DFT results

Compound	Case	Theory	Remark	Log10 of the rate of crossing the barrier in s⁻¹ (from the gas at 1 Torr, per free site, 100 °C)	Log10 of the rate of crossing the barrier in s⁻¹ (from the gas at 1 Torr, per free site, 200 °C)	Log10 of the rate of crossing the barrier in s⁻¹ (from the gas at 1 Torr, per free site, 300 °C)	Log10 of the rate of crossing the barrier in s⁻¹ (from the gas at 1 Torr, per free site, 400 °C)	Log10 of the rate constant of crossing the barrier in s⁻¹ (from the adsorbed state, 100 °C)	Log10 of the rate constant of crossing the barrier in s⁻¹ (from the adsorbed state, 200 °C)
α-cristobalite SiO2(101) with 4.9 single silanols per nm²	reaction O-SiHCl2* + H2O2 → O-SiCl2(OH)* + H2O (oxidant's insertion; following O-H* + SiHCl3 → O-SiHCl2* + HCl; the grafted Si is bonded to one O of the surface), 1.63 nm² cell	transition-state theory on rev-vdW-DF2//r2SCAN+rVV10	not checked against measurements; a lower path may exist	1.0	1.0	1.0	1.0	4.1	5.7